{"compound": "interstitial H in amorphous In-Ga-Zn-O with an In:Ga:Zn atomic ratio of 2:3:1", "system": "avg. over sites", "method": "r²SCAN", "remark": "a learned potential made the glass; not checked against measurements; leaves out levels buried in the valence band, so may be too shallow; some of its traps are shallow in r2SCAN, and may ionise in a larger cell", "filled Kohn-Sham defect level relative to the conduction band minimum (charge -1, as a hydroxyl beside two trapped electrons) [eV]": -0.43}
{"compound": "an O vacancy in amorphous Ga-Zn oxide (Ga:Zn = 1:5)", "system": "mean over sites", "method": "DD-PBE0", "remark": "a learned potential made the glass; may be too deep; leaves out levels buried in the valence band, so may be too shallow", "occupied Kohn–Sham defect level relative to the CBM, q = 0 [eV]": -2.57}
{"compound": "O vacancy in amorphous In–Zn–O with a cation ratio In:Zn of 1:5", "system": "avg. over sites", "method": "DD-PBE0", "remark": "a learned potential made the glass; may be too deep; leaves out levels buried in the valence band, so may be too shallow; some of its traps are shallow in r2SCAN, and may ionise in a larger cell", "occupied Kohn–Sham defect level relative to the CBM, q = 0 [eV]": -1.58}
{"compound": "O-site vacancy in amorphous quaternary In–Ga–Zn–O, In:Ga:Zn = 5:1:3", "system": "avg. over sites", "method": "DD-PBE0", "remark": "a learned potential made the glass; may be too deep; leaves out levels buried in the valence band, so may be too shallow; some of its traps are shallow in r2SCAN, and may ionise in a larger cell", "occupied Kohn–Sham defect level relative to the CBM, q = 0 [eV]": -1.65}
{"compound": "interstitial H in amorphous In-Ga-Zn-O with an In:Ga:Zn atomic ratio of 3:2:1", "system": "avg. over sites", "method": "HSE06 (relaxed in HSE06)", "remark": "a learned potential made the glass; not checked against measurements; leaves out levels buried in the valence band, so may be too shallow; some of its traps are shallow in r2SCAN, and may ionise in a larger cell", "filled Kohn-Sham defect level relative to the conduction band minimum (charge -1, as a hydroxyl beside two trapped electrons) [eV]": -0.88}
{"compound": "an O vacancy in amorphous In-Ga oxide (In:Ga = 1:2)", "system": "mean over sites", "method": "r²SCAN", "remark": "a learned potential made the glass; probably too shallow; leaves out levels buried in the valence band, so may be too shallow; some of its traps are shallow in r2SCAN, and may ionise in a larger cell", "occupied Kohn–Sham defect level relative to the CBM, q = 0 [eV]": -1.10}
{"compound": "O vacancy filled by one H in amorphous In-Ga-Zn oxide, In:Ga:Zn atomic ratio 1:2:1", "system": "avg. over sites", "method": "HISS", "remark": "a learned potential made the glass; not checked against measurements; leaves out levels buried in the valence band, so may be too shallow; some of its traps are shallow in r2SCAN, and may ionise in a larger cell", "occupied Kohn–Sham defect level relative to the CBM, q = -1 [eV]": -1.69}
{"compound": "O vacancy in amorphous In–Zn–O with a cation ratio In:Zn of 1:1", "system": "avg. over sites", "method": "DD-PBE0", "remark": "a learned potential made the glass; may be too deep; leaves out levels buried in the valence band, so may be too shallow; some of its traps are shallow in r2SCAN, and may ionise in a larger cell", "occupied Kohn–Sham defect level relative to the CBM, q = 0 [eV]": -1.55}
{"compound": "vacant O site in amorphous InGaZnO4 (270 K/ps quench)", "system": "avg. over sites", "method": "HSE06 (relaxed in HSE06)", "remark": "a learned potential made the glass; probably too shallow; leaves out levels buried in the valence band, so may be too shallow; some of its traps are shallow in r2SCAN, and may ionise in a larger cell", "occupied Kohn–Sham defect level relative to the CBM, q = 0 [eV]": -1.47}
{"compound": "O-site vacancy in amorphous quaternary In–Ga–Zn–O, In:Ga:Zn = 5:1:6", "system": "averaged over 3 sites with 1 In and 3 Zn around the O site", "method": "HSE06", "remark": "a learned potential made the glass; probably too shallow; leaves out levels buried in the valence band; some of its traps are shallow in r2SCAN, and may ionise in a larger cell", "occupied Kohn–Sham defect level relative to the CBM, q = 0 [eV]": -1.20}
{"compound": "H interstitial in amorphous In-Ga-O (In:Ga = 2:1)", "system": "avg. over sites", "method": "r²SCAN", "remark": "a learned potential made the glass; not checked against measurements; leaves out levels buried in the valence band, so may be too shallow; some of its traps are shallow in r2SCAN, and may ionise in a larger cell", "filled Kohn-Sham defect level relative to the conduction band minimum (charge -1, as a hydroxyl beside two trapped electrons) [eV]": -0.28}
{"compound": "O vacancy filled by one H in amorphous In-Ga-Zn oxide, In:Ga:Zn atomic ratio 4:1:1", "system": "avg. over sites", "method": "HSE06 (relaxed in HSE06)", "remark": "a learned potential made the glass; not checked against measurements; leaves out levels buried in the valence band, so may be too shallow; some of its traps are shallow in r2SCAN, and may ionise in a larger cell", "occupied Kohn–Sham defect level relative to the CBM, q = -1 [eV]": -0.81}
{"compound": "O vacancy filled by one H in amorphous In-Ga-Zn oxide, In:Ga:Zn atomic ratio 1:4:1", "system": "avg. over sites", "method": "DD-PBE0", "remark": "a learned potential made the glass; not checked against measurements; leaves out levels buried in the valence band, so may be too shallow; some of its traps are shallow in r2SCAN, and may ionise in a larger cell", "occupied Kohn–Sham defect level relative to the CBM, q = -1 [eV]": -2.22}
{"compound": "interstitial H in amorphous In-Ga-Zn-O with an In:Ga:Zn atomic ratio of 1:1:2", "system": "avg. over sites", "method": "HSE06 (relaxed in HSE06)", "remark": "a learned potential made the glass; not checked against measurements; leaves out levels buried in the valence band, so may be too shallow; some of its traps are shallow in r2SCAN, and may ionise in a larger cell", "filled Kohn-Sham defect level relative to the conduction band minimum (charge -1, as a hydroxyl beside two trapped electrons) [eV]": -0.92}
{"compound": "O-site vacancy in amorphous quaternary In–Ga–Zn–O, In:Ga:Zn = 10:1:1", "system": "avg. over sites", "method": "HISS", "remark": "a learned potential made the glass; leaves out levels buried in the valence band, so may be too shallow; some of its traps are shallow in r2SCAN, and may ionise in a larger cell", "occupied Kohn–Sham defect level relative to the CBM, q = 0 [eV]": -1.32}
{"compound": "O vacancy filled by one H in amorphous In-Ga-Zn oxide, In:Ga:Zn atomic ratio 4:2:3", "system": "avg. over sites", "method": "HISS", "remark": "a learned potential made the glass; not checked against measurements; leaves out levels buried in the valence band, so may be too shallow; some of its traps are shallow in r2SCAN, and may ionise in a larger cell", "occupied Kohn–Sham defect level relative to the CBM, q = -1 [eV]": -1.31}
{"compound": "an O vacancy in amorphous In-Ga-Zn oxide (In:Ga:Zn = 1:3:6)", "system": "mean over 3 sites with 4 Zn around the O site", "method": "HSE06", "remark": "a learned potential made the glass; probably too shallow; leaves out levels buried in the valence band; some of its traps are shallow in r2SCAN, and may ionise in a larger cell", "occupied Kohn–Sham defect level relative to the CBM, q = 0 [eV]": -1.78}
{"compound": "interstitial H in amorphous In-Ga-Zn-O with an In:Ga:Zn atomic ratio of 1:3:2", "system": "avg. over sites", "method": "DD-PBE0", "remark": "a learned potential made the glass; not checked against measurements; leaves out levels buried in the valence band, so may be too shallow; some of its traps are shallow in r2SCAN, and may ionise in a larger cell", "filled Kohn-Sham defect level relative to the conduction band minimum (charge -1, as a hydroxyl beside two trapped electrons) [eV]": -2.27}
{"compound": "O vacancy in amorphous In–Zn–O with a cation ratio In:Zn of 1:3", "system": "avg. over sites", "method": "r²SCAN", "remark": "a learned potential made the glass; probably too shallow; leaves out levels buried in the valence band, so may be too shallow; some of its traps are shallow in r2SCAN, and may ionise in a larger cell", "occupied Kohn–Sham defect level relative to the CBM, q = 0 [eV]": -0.30}
{"compound": "interstitial H in amorphous Ga-Zn oxide (Ga:Zn = 1:2)", "system": "mean over sites", "method": "r²SCAN", "remark": "a learned potential made the glass; not checked against measurements; leaves out levels buried in the valence band, so may be too shallow; some of its traps are shallow in r2SCAN, and may ionise in a larger cell", "filled Kohn-Sham defect level relative to the conduction band minimum (charge -1, as a hydroxyl beside two trapped electrons) [eV]": -0.51}
{"compound": "O vacancy with one H inside, in amorphous InZnO (cation ratio In:Zn = 2:1)", "system": "site with 3 In neighbours, averaged over 6 sites", "method": "HSE06", "remark": "a learned potential made the glass; not checked against measurements; leaves out levels buried in the valence band; some of its traps are shallow in r2SCAN, and may ionise in a larger cell", "occupied Kohn–Sham defect level relative to the CBM, q = -1 [eV]": -0.55}
{"compound": "an O vacancy holding one H in amorphous In-Ga oxide (In:Ga = 1:1)", "system": "mean over 4 sites with 3 In + 1 Ga around the site", "method": "HSE06", "remark": "a learned potential made the glass; not checked against measurements; leaves out levels buried in the valence band; some of its traps are shallow in r2SCAN, and may ionise in a larger cell", "occupied Kohn–Sham defect level relative to the CBM, q = -1 [eV]": -0.96}
{"compound": "O vacancy filled by one H in amorphous In-Ga-Zn oxide, In:Ga:Zn atomic ratio 3:1:1", "system": "site with 3 In neighbours, averaged over 4 sites", "method": "HSE06", "remark": "a learned potential made the glass; not checked against measurements; leaves out levels buried in the valence band; some of its traps are shallow in r2SCAN, and may ionise in a larger cell", "occupied Kohn–Sham defect level relative to the CBM, q = -1 [eV]": -0.80}
{"compound": "O vacancy filled by one H in amorphous In-Ga-Zn oxide, In:Ga:Zn atomic ratio 1:1:4", "system": "avg. over sites", "method": "DD-PBE0", "remark": "a learned potential made the glass; not checked against measurements; leaves out levels buried in the valence band, so may be too shallow; some of its traps are shallow in r2SCAN, and may ionise in a larger cell", "occupied Kohn–Sham defect level relative to the CBM, q = -1 [eV]": -1.56}
{"compound": "O vacancy with one H inside, in amorphous InGaO (cation ratio In:Ga = 3:1)", "system": "avg. over sites", "method": "r²SCAN", "remark": "a learned potential made the glass; not checked against measurements; leaves out levels buried in the valence band, so may be too shallow; some of its traps are shallow in r2SCAN, and may ionise in a larger cell", "occupied Kohn–Sham defect level relative to the CBM, q = -1 [eV]": -0.05}
{"compound": "O-site vacancy in amorphous quaternary In–Ga–Zn–O, In:Ga:Zn = 2:1:2", "system": "mean across 4 O positions with 1 In/1 Ga/1 Zn coordination", "method": "HSE06", "remark": "a learned potential made the glass; probably too shallow; leaves out levels buried in the valence band; some of its traps are shallow in r2SCAN, and may ionise in a larger cell", "occupied Kohn–Sham defect level relative to the CBM, q = 0 [eV]": -1.28}
{"compound": "O vacancy with one H inside, in amorphous GaZnO (cation ratio Ga:Zn = 2:1)", "system": "avg. over sites", "method": "HISS", "remark": "a learned potential made the glass; not checked against measurements; leaves out levels buried in the valence band, so may be too shallow; some of its traps are shallow in r2SCAN, and may ionise in a larger cell", "occupied Kohn–Sham defect level relative to the CBM, q = -1 [eV]": -2.37}
{"compound": "an O vacancy in amorphous In-Ga-Zn oxide (In:Ga:Zn = 2:1:1)", "system": "mean over sites", "method": "HSE06", "remark": "a learned potential made the glass; probably too shallow; leaves out levels buried in the valence band, so may be too shallow; some of its traps are shallow in r2SCAN, and may ionise in a larger cell", "occupied Kohn–Sham defect level relative to the CBM, q = 0 [eV]": -1.26}
{"compound": "an O vacancy holding one H in amorphous In-Ga oxide (In:Ga = 1:5)", "system": "mean over sites", "method": "r²SCAN", "remark": "a learned potential made the glass; not checked against measurements; leaves out levels buried in the valence band, so may be too shallow; some of its traps are shallow in r2SCAN, and may ionise in a larger cell", "occupied Kohn–Sham defect level relative to the CBM, q = -1 [eV]": -0.75}
{"compound": "H interstitial in amorphous Ga-Zn-O (Ga:Zn = 5:1)", "system": "avg. over sites", "method": "r²SCAN", "remark": "a learned potential made the glass; not checked against measurements; leaves out levels buried in the valence band, so may be too shallow; some of its traps are shallow in r2SCAN, and may ionise in a larger cell", "filled Kohn-Sham defect level relative to the conduction band minimum (charge -1, as a hydroxyl beside two trapped electrons) [eV]": -1.23}
{"compound": "an O vacancy in amorphous Ga2O3", "system": "mean over sites", "method": "r²SCAN", "remark": "a learned potential made the glass; probably too shallow; leaves out levels buried in the valence band, so may be too shallow", "occupied Kohn–Sham defect level relative to the CBM, q = 0 [eV]": -1.72}
{"compound": "one H trapped in an O vacancy in amorphous In2O3", "system": "site with 4 In neighbours, averaged over 3 sites", "method": "HSE06", "remark": "a learned potential made the glass; not checked against measurements; leaves out levels buried in the valence band; some of its traps are shallow in r2SCAN, and may ionise in a larger cell", "occupied Kohn–Sham defect level relative to the CBM, q = -1 [eV]": -0.39}